[r2SCAN] Ba4Cu4Co2O4SeS3 in Amm2 (remark: doubtful: the cells may be in different spin or electronic states, so their differences needn't come from the stated change): DOS within ~0.4 eV of EF = 0.162 states/eV per atom, near-EF spin polarization = -61.87 %, ΔE_mix vs. I4/mmm Ba₂Cu₂CoO₂S₂ and I4/mmm Ba₂Cu₂CoO₂Se₂ = 2.586 meV per atom
[mBEEF] ordered Hf₀.₅Ti₀.₅NiSi₀.₇₅Ge₀.₂₅ in #8 (remark: doubtful: it includes the strain energy of another functional's geometry): ΔE_mix vs. R3m HfTiNi₂Si₂ and R3m HfTiNi₂Ge₂ = 2.210 meV per atom